First-principles data

Task: estimate the DFT-HSE06 result for a Tb<sub>Ca</sub> center in calcium bismuth hafnium oxide CaBi<sub>2</sub>HfO<sub>6</sub> [R3] (remark: 4f levels left out).
Answer: E(−/+) - E<sub>VBM</sub> 3.27 eV and E<sub>CBM</sub> - E(−/+) 1.02 eV

Q: What does r²SCAN+U give for a random mixed crystal of Ni<sub>0.5</sub>Mg<sub>0.5</sub>TiO<sub>3</sub> [R-3]?
A: The average nearest-neighbor distance d(Ni–O) is 2.08 angstrom and the average nearest-neighbor distance d(Mg–O) is 2.10 angstrom.

Task: estimate the DFT-r2SCAN result for the (121) surface plane of Co-Pt compound Co<sub>4</sub>Pt [I4/m] (outermost layer Co<sub>4</sub>Pt, subsurface Co<sub>4</sub>Pt).
Answer: γ<sub>surf</sub> 2.0 J/m²

Q: What does DFT-HSE06 give for the (111) surface plane of cesium potassium molybdenum fluoride Cs<sub>2</sub>KMoF<sub>6</sub> [Fm-3m] (outermost layer half a layer of K, subsurface Cs, from the bulk band edges)?
A: The electron affinity (EA) is -1.3 eV.

Task: estimate the r²SCAN with HSE06 band edges result for a N<sub>O</sub> center in monoclinic LaTaO<sub>4</sub> (Wyckoff 4e, x = 0.33, y = 0.67, z = 0.95).
Answer: emission bandwidth at 300 K for electron capture by a center of charge 0 0.65 eV

Task: estimate the DFT-HSE06 result for an Al<sub>Zn</sub> center in B4 ZnO (remark: further charges may be stable).
Answer: E<sub>CBM</sub> - E(0/+) 0.03 eV
As measured, ZnO (P63mc) has a defect level below the conduction band of 53 meV (for Al, donor, two-electron satellite photoluminescence).

Q: What does DD-RSH-CAM give for an O<sub>i</sub> center in Dy(IO<sub>3</sub>)<sub>3</sub> [P2<sub>1</sub>/c] (remark: 4f levels left out)?
A: The E(2+/3+) - E<sub>VBM</sub> is 0.66 eV, the E<sub>CBM</sub> - E(2+/3+) is 5.66 eV, the E(0/2+) - E<sub>VBM</sub> is 2.46 eV, the E<sub>CBM</sub> - E(0/2+) is 3.86 eV, the E(−/0) - E<sub>VBM</sub> is 3.53 eV and the E<sub>CBM</sub> - E(−/0) is 2.79 eV.

Q: What does r²SCAN with HSE06 band edges give for a Li<sub>Ca</sub> center in CaSiO<sub>3</sub>-walstromite (2i site, fractional coordinates 0.41, 0.77, 0.35, growth regime where this defect forms most readily)?
A: The E<sub>f</sub>(q = +1, E<sub>F</sub> = E<sub>VBM</sub>) is 1.79 eV, the E<sub>f</sub>(q = 0, E<sub>F</sub> = E<sub>VBM</sub>) is 1.90 eV and the E<sub>f</sub>(q = -1, E<sub>F</sub> = E<sub>VBM</sub>) is 3.51 eV.